Calculated properties

At the DFT (r2SCAN) level, the Au₅Hf(100) surface (C2/m, no. 12) (13.2 Å thick film) shows a surface energy of 1.1 J/m2.
At the hybrid DFT (HSE06) level, the In₃Mg₄(0001) surface (P6₃/m, no. 176) (5.3 Å thick film) (remark: doubtful: it includes the strain energy of another functional's geometry) shows a surface energy of 0.5 J/m2.
At the r2SCAN+SOC level, the (110) surface of HfTi2AlN (Cmcm) (11.9 Å film) (remark: doubtful: it includes the strain energy of another functional's geometry) shows a surface energy of 2.4 J/m2.
At the SG4 level, the Nb₂CaO₆(010) surface (C2/m, no. 12) (5.7 Å thick film) (remark: doubtful: it includes the strain energy of another functional's geometry) shows a surface energy of 0.9 J/m2.
At the hybrid DFT (HSE06) level, the Sn₂Cd₂MgSe₅(112̄0) surface (R3m, no. 160) (8.1 Å thick film) (remark: doubtful: it includes the strain energy of another functional's geometry) shows a surface energy of 0.2 J/m2.
According to WC, the ScSr₂SbO₆(010) surface (P2₁/c, no. 14) (5.7 Å thick film) (remark: doubtful: it includes the strain energy of another functional's geometry) has a surface energy of 1.3 J/m2.
According to hybrid DFT (HSE06), the AuCaSr₂(010) surface (Pnma, no. 62) (20.6 Å thick film) (remark: doubtful: it includes the strain energy of another functional's geometry) has a surface energy of 0.4 J/m2.
According to DFT (r2SCAN), the PtCaBa(100) surface (P4/nmm, no. 129) (11.8 Å thick film) has a surface energy of 0.5 J/m2.